Calculated properties

| Crystal | Space group | Case | Method | Remark | Result | experimental value |
|---|---|---|---|---|---|---|
| FePt3 | P4/mmm | +1.6% uniaxial strain along [001], other dimensions held | DFT (PBEsol) | - | DOS within ~0.4 eV of EF 0.966 states/eV per atom; largest on-site spin moment 3.248 Bohr magnetons; elastic strain energy 3.905 meV atom⁻¹; tension-positive uniaxial stress 5.514 GPa | unstrained FePt3 (Pm-3m): ordered moment = 3.3 μB (for Fe) |
| RuCo3NiSi10 | Imm2 | - | rSCAN | - | DOS within ~0.4 eV of EF 0.336 states/eV per atom | - |
| Pb3Si5C4 | P3m1 | - | DFT-LDA | - | DOS within ~0.4 eV of EF 0.201 states/eV per atom | - |
| Nb5Cu4Si4 | I4/m | +1% biaxial strain in the (001) plane, other dimensions held | DFT (PBE) | - | DOS within ~0.4 eV of EF 0.360 states/eV per atom; elastic strain energy 3.445 meV atom⁻¹; ⟨σ∥⟩ (tension positive) 3.936 GPa | - |
| Fe3O4 (iron(II,III) oxide) | Fd-3m | biaxially strained by +1.6% in the (110) plane | DFT (PBEsol) | not the ground state | DOS within ~0.4 eV of EF 0.882 states/eV per atom; spin polarization near the Fermi level -92.43 %; largest on-site spin moment 3.376 Bohr magnetons; elastic strain energy 3.261 meV atom⁻¹; ⟨σ∥⟩ (tension positive) 3.732 GPa | unstrained Fe3O4 (Fd-3m): ordered moment = 4 μB (powder, for Fe, 298 K, A (tetrahedral) site, room temperature uncertain) |
| Fe2GeSi | P-6m2 | - | DFT (r2SCAN) | - | DOS within ~0.4 eV of EF 0.602 states/eV per atom; spin polarization near the Fermi level -10.48 %; largest on-site spin moment 1.890 Bohr magnetons | - |
| W2V2S7Se | Pm | on the lattice of W2Mo2S7Se | rev-vdW-DF2 | - | DOS within ~0.4 eV of EF 0.457 states/eV per atom | - |
| Si3C2Ge | Pmm2 | biaxially strained by +1.6% in the (010) plane | DFT (PBEsol) | doubtful | DOS within ~0.4 eV of EF 0.146 states/eV per atom | - |
| K2AgF4 (potassium tetrafluoroargentate(II)) | C2/m | - | DFT-LDA | doubtful | DOS within ~0.4 eV of EF 0.429 states/eV per atom | - |
| MoCrSb4 | P2/m | biaxially strained by -1.5% in the (001) plane | DFT (r2SCAN) | - | DOS within ~0.4 eV of EF 0.405 states/eV per atom; largest on-site spin moment 3.009 Bohr magnetons | - |
| SnGeSi | Pmm2 | ε_[001] = -0.75%, uniaxial | RPBE | - | DOS within ~0.4 eV of EF 0.090 states/eV per atom | - |
| Ba3ZrOsO7 | I4mm | on the lattice of Sr3ZrOsO7 | optB88-vdW | - | DOS within ~0.4 eV of EF 0.271 states/eV per atom; largest on-site spin moment 0.002 Bohr magnetons | - |
| ZrNbTi2O8 | C222 | biaxially strained by +2.4% in the (010) plane | DFT (PBE) | doubtful: the average over energy may be far from the value at the Fermi level itself, and can even change the other way | DOS within ~0.4 eV of EF 0.348 states/eV per atom | - |
| Ta5V2C6Si | R3m | - | DFT (r2SCAN) | - | DOS within ~0.4 eV of EF 0.448 states/eV per atom | - |
| ZnSn5O6 | Pm | under 2.5 GPa pressure | PBE+D3(BJ) | - | DOS within ~0.4 eV of EF 0.082 states/eV per atom | - |
| PbSi3C2Ge2 | Pm | ε_[001] = -1%, uniaxial | DFT (PBE) | - | DOS within ~0.4 eV of EF 0.206 states/eV per atom | - |
| CaPt2Al9 | P6/mmm | +2% (0001) biaxial strain, out-of-plane dimension fixed | DFT (PBEsol) | - | DOS within ~0.4 eV of EF 0.353 states/eV per atom | - |
| FeIn2 | Fmmm | - | DFT (PBEsol) | - | DOS within ~0.4 eV of EF 0.750 states/eV per atom; largest on-site spin moment 2.109 Bohr magnetons | - |
| WS3 | P6/mmm | at 3 GPa | DFT (r2SCAN) | - | DOS within ~0.4 eV of EF 0.467 states/eV per atom | - |
| Ti2HfO5 | Cm | +1.2% biaxial strain in the (001) plane | GFN1-xTB (tight binding) | - | DOS within ~0.4 eV of EF 0.942 states/eV per atom; elastic strain energy 2.623 meV atom⁻¹; ⟨σ∥⟩ (tension positive) 2.331 GPa | - |
| Li3Ni3AgO8 | R-3m | under 15 GPa pressure | DFT (PBEsol) | - | DOS within ~0.4 eV of EF 0.524 states/eV per atom; spin polarization near the Fermi level 51.08 %; largest on-site spin moment 0.573 Bohr magnetons | - |
| Zr2CN | P4/mmm | - | WC | - | DOS within ~0.4 eV of EF 0.253 states/eV per atom | - |
| Al4ZrC4 | P-3m1 | - | DFT (r2SCAN) | - | DOS within ~0.4 eV of EF 0.106 states/eV per atom | - |
| ZrTi2NbSi8 | Pmm2 | - | rSCAN | - | DOS within ~0.4 eV of EF 0.327 states/eV per atom | - |